Simulation summary

crystal; case; theory; remark; min. Ni-Si bond distance [angstrom]; longest Ni–Si bond length [angstrom]; nickel–tin bond distance to the adsorbate [angstrom]
pristine (010) facet of Pnma NiSi (smallest lattice constant b); "surface Ni atom (bonded to 5 Si, and to Sn of the adsorbate; level with the adsorbate-free surface's top heavy atom) beside intact adsorbed Sn(NMe2)4, coverage = 0.44/nm2"; r2SCAN+rVV10; "the thin slab distorts; the surface is metastable, as it has a lower form; at best metastable, as a reacted form is lower"; 2.28; 2.52; 2.90